Computed values

crystal  symmetry  lab value  method  result
SrNi$_{5}$Si$_{3}$  Cmcm  -  r2SCAN meta-GGA  volume 14.0 Å³/atom
Heusler Rh2MnGe  Fm-3m  saturation moment per atom 1.16 μB (L2_1 Heusler)  r2SCAN meta-GGA  largest atomic moment 3.87 μB; magnetisation 1.06 T; size of the spin polarisation at Fermi level 83 %; lead of parallel spins over the best other order 48.2 meV per magnetic atom
Zr$_{2}$Br$_{3}$Cl  Pm  -  r2SCAN+rVV10  net magnetic moment 0.00 μB/atom
ThIr$_{2}$BeSi  P4/nmm  -  r2SCAN meta-GGA  volume 16.4 Å³/atom
K2OsTaO6  R-3m  -  r2SCAN+rVV10  density 7.46 g/cm³; energy above competing phases -3 meV/atom; cohesive energy 5.84 eV/atom
Sc$_{2}$ClF$_{5}$  Amm2  -  r2SCAN+rVV10  density 2.31 g/cm³; energy above competing phases 36 meV/atom; cohesive energy 5.72 eV/atom
CsK$_{4}$  I4/mmm  -  r2SCAN meta-GGA  volume 90.7 Å³/atom
Mn$_{2}$TeO$_{6}$  P312  -  r2SCAN meta-GGA  largest atomic moment 4.22 μB; magnetisation 0.00 T; lead of parallel spins over the best other order -5 meV per magnetic atom
Pb2Sn3Te5  R-3m  -  r2SCAN meta-GGA  formation energy -0.35 eV/atom
Rh$_{4}$Ge$_{3}$Sb$_{6}$Te$_{3}$  R3  -  HSE06 hybrid DFT  calculated least direct gap 0.49 eV
Sr$_{2}$BN$_{2}$Cl  R-3m  Sr2BN2Cl (orthorhombic): density 3.48 g/cm³ (X-ray density)  r2SCAN+rVV10  density 3.39 g/cm³; energy above competing phases -20 meV/atom; cohesive energy 5.27 eV/atom
ScCu$_{2}$Be  Fm-3m  -  r2SCAN meta-GGA  density 5.65 g/cm³; cohesive energy 4.00 eV/atom; states at Fermi level 0.56 per eV per atom
SbF$_{3}$  Ama2  formation enthalpy -915.5 kJ/mol (orthorhombic, 298 K)  r2SCAN+rVV10  formation energy -2.51 eV/atom
gamma-ZrH  P4$_{2}$/mmc  -  GGA-PBE  formation energy -0.43 eV/atom
Rb3Fe2Br2Cl7  Cm  -  r2SCAN+U+rVV10  formation energy -1.56 eV/atom
MgBe$_{13}$  Fm-3c  -  r2SCAN+rVV10  formation energy 0.00 eV/atom
LiI$_{7}$O$_{18}$  P3  -  r2SCAN+rVV10  volume 15.2 Å³/atom
AsF$_{3}$  P31c  -  r2SCAN+D4  net magnetic moment 0.00 μB/atom
CaSb$_{2}$F$_{12}$  R-3  -  r2SCAN+rVV10  net magnetic moment 0.00 μB/atom
Sc$_{3}$Ta$_{5}$V$_{16}$  P-43m  -  r2SCAN meta-GGA  net magnetic moment 0.37 μB/atom
Li$_{4}$Cr$_{5}$O$_{11}$  C2/m  -  r2SCAN meta-GGA  volume 9.2 Å³/atom
Zr3Pd4Cd  Im-3m  -  r2SCAN meta-GGA  formation energy -0.53 eV/atom
CrBO$_{3}$  Pnma  -  r2SCAN+U  formation energy -2.50 eV/atom
Ni$_{2}$CoF$_{6}$  P4$_{2}$/mnm  -  r2SCAN+U  density 4.72 g/cm³; energy above competing phases 0 meV/atom